First-principles data

| Compound | Symmetry | System | Functional | Remark | Result |
|---|---|---|---|---|---|
| Tl$_{2}$CSe$_{2}$S | Cc | - | HSE06 | - | theoretical bandgap energy 2.2 eV |
| Ir$_{4}$ScLa$_{2}$Sb$_{3}$ | C222 | Ag incorporated on the Ir sublattice (AgIr) (site 1 of 3), 1-in-12 replacement | optB86b-vdW | doubtful: it includes the strain energy of another functional's geometry | energy of substitution 0.6 eV |
| AlGa$_{3}$N$_{3}$P | Pm | Si incorporated on the N sublattice (SiN) (site 1 of 3), 1-in-12 replacement | HSE06 | - | theoretical largest gap near E$_{F}$ 0.418 eV; theoretical HOMO-LUMO energy gap ΔE$_{HL}$ 0.418 eV; M$_{tot}$ per cell 1 μ_B; maximum local spin moment 0.222 μ_B |
| AlP$_{3}$ | R$\bar{3}$m | (0001) facet, slab thickness = 9.1 Å | r²SCAN | - | IP 5.8 eV |
| Hf$_{5}$MgN$_{6}$ | C2/m | (010) facet, slab thickness = 4.7 Å | BEEF-vdW | - | work function 3.8 eV |
| Na3Ca3AlP4 | P63mc | neutral P-on-Al antisite, 44-atom cell, from the pure elements | r2SCAN+rVV10 | doubtful: it includes the strain energy of another functional's geometry | energy of formation 2.8 eV |
| AlTiLa$_{3}$S$_{7}$ | P6$_{3}$ | Si incorporated on the Al sublattice (SiAl), 1-in-4 replacement | SevenNet-l3i5 (machine-learned potential) | - | energy of substitution 1.6 eV |
| CoSc$_{2}$Si$_{2}$ | C2/m | - | r²SCAN | - | shortest nearest-neighbor distance 2.259 angstrom |